First-principles data

Compound	Case	Functional	Remark	Thermochemical threshold at 0 K [eV]
the gas-phase dissociative ionization e⁻ + tBuNHNH2 → CH3C(CH2)(CH3)NHNH2 + H⁺ + 2 e⁻	parent molecule: tert-butylhydrazine	B2GP-PLYP-D3(BJ)//ωB97X-D3(BJ)	this method's mean absolute error is over its lab check's limit	17.80
Br⁻ formation via the gas-phase ion-pair process SiBr + e → Br⁻ + Si⁺ + e	-	PBE0-D3(BJ)//ωB97X-D3(BJ)	not checked against measurements	8.74
electron-induced dipolar dissociation of gaseous Al(SiH3)Cl into Cl⁻ and Al(SiH3)⁺	-	PBE0-D3(BJ)//ωB97X-D3(BJ)	not checked against measurements	7.69
gas-phase ion-pair formation e⁻ + Si(nBu)F2 → SiF2⁻ + nBu⁺ (rearranged) + e⁻	-	r2SCAN-D4//ωB97X-D3(BJ)	not checked against measurements	8.37
dissociative electron ionisation of an isolated MoH2F3 molecule giving neutral MoH2F2, F⁺ and 2 outgoing electrons	-	r2SCAN-D4//ωB97X-D3(BJ)	not checked against measurements; a ground state's spin is unsure	22.02
gas-phase dissociative electron attachment e⁻ + EtOH → CH2CH2OH⁻ + H	parent molecule: ethanol	ωB97M-V//ωB97X-D3(BJ)	not checked against measurements	3.67
dissociation of an isolated ReOF molecule into ReO and F⁻ upon capture of a free electron	-	ωB97M-V//ωB97X-D3(BJ)	not checked against measurements; a ground state's spin is unsure; lacks the spin-orbit correction	2.56
the gas-phase dissociative electron attachment e⁻ + H2CN → CH2⁻ + N	parent molecule: methaniminyl radical	ωB97M-V//ωB97X-D3(BJ)	not checked against measurements	5.85
the gas-phase dissociative electron attachment e⁻ + GaMe(SMe) → Ga(SMe) + CH3⁻	-	ωB97M-V//ωB97X-D3(BJ)	not checked against measurements	1.10
the gas-phase dissociative ionization e⁻ + WOF4(OMe2) → WOF4 + Me2O⁺ + 2 e⁻	-	r2SCAN-D4//ωB97X-D3(BJ)	not checked against measurements	10.34
electron-induced dipolar dissociation of gaseous CrO2F2 into F⁻ and CrO2F⁺	-	PBE0-D3(BJ)//ωB97X-D3(BJ)	not checked against measurements	12.06
the gas-phase dissociative ionization e⁻ + CHF2CF2 → CHF2CF + F⁺ + 2 e⁻	parent molecule: 1,1,2,2-tetrafluoroethyl radical	CCSD(T)//ωB97X-D3(BJ)	not checked against measurements	22.02
reaction WF(NH2)(g) + e⁻ → WF(g) + NH2⁻(g)	-	ωB97M-V//ωB97X-D3(BJ)	not checked against measurements; a ground state's spin is unsure	3.97
gas-phase dissociative electron attachment e⁻ + Ir(hfac)(CO) → Ir(CO)⁻ + hfac	hfac: hexafluoroacetylacetonato	B2GP-PLYP-D3(BJ)//ωB97X-D3(BJ)	not checked against measurements	2.42
gas-phase dissociative ionization e⁻ + Ga(EtCp) → Ga⁺ + EtCp + 2 e⁻	-	r2SCAN-D4//ωB97X-D3(BJ)	not checked against measurements	9.64
e + IrH2F → H + IrHF+ + 2e (dissociative ionization, gas phase)	-	r2SCAN-D4//ωB97X-D3(BJ)	not checked against measurements	12.53
CFI2⁻ + F dissociation channel of electron attachment to an isolated CF2I2 molecule	-	ωB97M-V//ωB97X-D3(BJ)	not checked against measurements	2.31
the gas-phase dissociative electron attachment e⁻ + dmae → (CH3)2NCH2CH2 + O⁻	parent molecule: 2-dimethylaminoethoxyl radical	B2GP-PLYP-D3(BJ)//ωB97X-D3(BJ)	not checked against measurements	2.44
gas-phase dissociative electron attachment e⁻ + NsBu2 → CH3CH2CH(CH3)NC(CH3)CH2CH3 + H⁻	parent molecule: di-sec-butylaminyl radical	B2GP-PLYP-D3(BJ)//ωB97X-D3(BJ)	not checked against measurements	0.63
gas-phase ion-pair formation e⁻ + Nb(NtBu)F2 → Nb(NtBu)F⁺ + F⁻ + e⁻	-	B2GP-PLYP-D3(BJ)//ωB97X-D3(BJ)	not checked against measurements	9.81
the gas-phase dissociative electron attachment e⁻ + WOCl4 → WOCl3⁻ + Cl	-	PBE0-D3(BJ)//ωB97X-D3(BJ)	not checked against measurements	0.58
the gas-phase dissociative ionization e⁻ + ZrCl3 → ZrCl2⁺ + Cl + 2 e⁻	-	B2GP-PLYP-D3(BJ)//ωB97X-D3(BJ)	not checked against measurements	12.52
gas-phase ion-pair formation e⁻ + Ti(C5Me5)(OMe)3 → Ti(OMe)3⁺ + C5Me5⁻ + e⁻	-	PBE0-D3(BJ)//ωB97X-D3(BJ)	not checked against measurements	8.25
gas-phase ion-pair formation e⁻ + SiF2(NHtBu) → SiF2⁻ + NHtBu⁺ (rearranged) + e⁻	-	B2GP-PLYP-D3(BJ)//ωB97X-D3(BJ)	not checked against measurements	7.04